Task: estimate the r2SCAN result for the recoil ejection of SiF2 from the surface of initially clean Si(100)-p(2×2) (asymmetric dimers) with 8.5 F/nm² added (outward momentum normal to the surface imparted to the entire SiF<sub>2</sub> moiety, attached via 2 Si–Si bonds with its Si lying 1.49 Å beneath the topmost atom, 1.18 nm² simulation cell, 0 K) (remark: this method missed its lab check on differences between elements' cohesive energies).
Answer: energy to remove a neutral SiF<sub>2</sub> fragment to infinity without any relaxation 3.44 eV

Q: What does r2SCAN give for the recoil ejection of AlF from the surface of fluorinated α-Al2O3(0001), with 5.1 terminal F and 5.1 bridging F per nm² (kick along the outward normal to the group AlF as a whole, which has 2 Al-O and 1 Al-F bonds to the surface and whose Al lies 1.61 Å below the highest atom, 1.37 nm² cell at 0 K) (remark: not checked against measurements)?
A: The energy to remove a neutral AlF fragment to infinity without any relaxation is 10.71 eV.

Task: estimate the RPBE on r2SCAN geometries result for the recoil ejection of F from the surface of clean TiN(100) surface after addition of 8.4 F/nm² (outward normal impulse on an outermost fluorine atom bound to 1 surface titanium atom, 0.71 nm² simulation cell at 0 K) (remark: not checked against measurements).
Answer: unrelaxed removal energy of neutral F (all atoms fixed) 5.44 eV

Q: What does RPBE on r2SCAN geometries give for the recoil ejection of H from the surface of α-cristobalite SiO2(101) with 4.9 OCH3 per nm² (outward normal impulse on an outermost hydrogen atom bound to 1 surface carbon atom, 1.63 nm² simulation cell at 0 K) (remark: not checked against measurements)?
A: The unrelaxed removal energy of neutral H (all atoms fixed) is 4.59 eV.

Q: What does HSE06 on r2SCAN geometries give for the recoil ejection of NH from the surface of β-Si3N4(0001) with 6.0 F and 6.0 NH per nm² (COM kick to NH along the outward normal, 2 N-Si bonds to slab, group's N at depth 1.32 Å from topmost atom, A<sub>cell</sub> = 1.50 nm², T = 0 K) (remark: not checked against measurements)?
A: The energy to remove a neutral NH fragment to infinity without any relaxation is 7.58 eV.

Task: estimate the PBEsol on r2SCAN geometries result for the recoil ejection of OH from the surface of Si0.5Ge0.5(100), with OH on each dimer's Si and H on its Ge, on alternate sides of the row (whole OH group kicked along the outward surface normal, 1 O–Si bond to the surface, group's O atom 0.57 Å below the topmost atom, 1.22 nm² cell, 0 K) (remark: not checked against measurements).
Answer: energy to remove a neutral OH fragment to infinity without any relaxation 5.06 eV

Task: estimate the r2SCAN result for the recoil ejection of Cl from the surface of ruthenium (0001) (clean starting surface, added chlorine coverage 4.0 nm⁻²) (chlorine at the very top of the slab, attached through 3 Cl–Ru bonds, recoiling perpendicularly outward, 0 K, 0.76 nm² cell) (remark: this method missed its lab check on differences between elements' cohesive energies).
Answer: unrelaxed removal energy of neutral Cl (all atoms fixed) 3.91 eV

Task: estimate the r2SCAN result for the recoil ejection of O from the surface of bare wurtzite ZnO(10-10) (kick along the outward normal to the O atom, which has 3 O-Zn bonds to the surface and is outermost, 1.34 nm² cell at 0 K) (remark: not checked against measurements).
Answer: unrelaxed removal energy of neutral O (all atoms fixed) 6.25 eV

Q: What does r2SCAN+rVV10 on r2SCAN geometries give for the recoil ejection of NH from the surface of AlN(10-10), with one F on each top Al and one H on each top N (kick along the outward normal to the group NH as a whole, which has 3 N-Al bonds to the surface and whose N lies 1.60 Å below the highest atom, 0.93 nm² cell at 0 K) (remark: not checked against measurements)?
A: The energy to remove a neutral NH fragment to infinity without any relaxation is 8.21 eV.

Q: What does r2SCAN+rVV10 on r2SCAN geometries give for the recoil ejection of Mo from the surface of initially bare Mo(110), then modified (added H: 4.8 per nm²) (kick along the outward normal to the Mo atom, which has 10 Mo-Mo and 2 Mo-H bonds to the surface and lies 1.10 Å below the highest atom, 0.84 nm² cell at 0 K) (remark: the same calculation in r2SCAN missed its lab check on differences between elements' cohesive energies)?
A: The unrelaxed removal energy of neutral Mo (all atoms fixed) is 7.88 eV.

Task: estimate the r2SCAN result for the recoil ejection of O from the surface of rearranged form of bare monoclinic HfO2(001) (kick 25° from the outward normal at a random open azimuth to the O atom, which has 2 O-Hf bonds to the surface and is outermost, 1.06 nm² cell at 0 K) (remark: not checked against measurements).
Answer: unrelaxed removal energy of neutral O (all atoms fixed) 9.71 eV

Q: What does r2SCAN give for the recoil ejection of CH from the surface of diamond(111), with one H on each top C atom (kick along the outward normal to the group CH as a whole, which has 3 C-C bonds to the surface and whose C lies 1.10 Å below the highest atom, 0.88 nm² cell at 0 K) (remark: this method missed its lab check on differences between elements' cohesive energies)?
A: The energy to remove a neutral CH fragment to infinity without any relaxation is 11.80 eV.

Q: What does r2SCAN+rVV10 on r2SCAN geometries give for the recoil ejection of Cl from the surface of Ge(100)-2×1 fully covered by Cl-Ge-Ge-Cl dimers (outward normal impulse on an outermost chlorine atom bound to 1 surface germanium atom, 1.28 nm² simulation cell at 0 K) (remark: the same calculation in r2SCAN missed its lab check on differences between elements' cohesive energies)?
A: The unrelaxed removal energy of neutral Cl (all atoms fixed) is 3.63 eV.

Q: What does r2SCAN give for the recoil ejection of P from the surface of bare GaP(110) surface (PKA: P with 3 P–Ga bonds to the surface, depth from topmost atom: 0.01 Å, direction: outward normal, cell: 1.25 nm², temperature: 0 K) (remark: not checked against measurements)?
A: The unrelaxed removal energy of neutral P (all atoms fixed) is 6.26 eV.

Q: What does r2SCAN give for the recoil ejection of S from the surface of monolayer of MoS2 (kick 50° from the outward normal at a random open azimuth to the S atom, which has 3 S-Mo bonds to the surface and is outermost, 1.40 nm² cell at 0 K) (remark: not checked against measurements)?
A: The unrelaxed removal energy of neutral S (all atoms fixed) is 6.03 eV.

Task: estimate the RPBE on r2SCAN geometries result for the recoil ejection of Cl from the surface of copper (100) (clean starting surface, added chlorine coverage 1.0 nm⁻²) (chlorine at the very top of the slab, attached through 4 Cl–Cu bonds, recoiling perpendicularly outward, 0 K, 1.01 nm² cell) (remark: the same calculation in r2SCAN missed its lab check on differences between elements' cohesive energies).
Answer: unrelaxed removal energy of neutral Cl (all atoms fixed) 2.99 eV